DFT results

Calculations on As<sub>3</sub>PSe<sub>6</sub> in Pm with BEEF-vdW yield a lowest zone-centre optic mode frequency (negative when imaginary) of 41.16 cm⁻¹. Calculations on PtMg<sub>2</sub>O<sub>4</sub> in Cmmm with r2SCAN meta-GGA yield a lowest zone-centre optic mode frequency (negative when imaginary) of 156.1 cm⁻¹, a Tr(κ<sub>L</sub>)/3 at room temperature of 25.24 W/(m K) and an isotopically pure lattice thermal conductivity κ<sub>pure</sub> at room temperature, averaged over x, y and z of 25.87 W/(m K).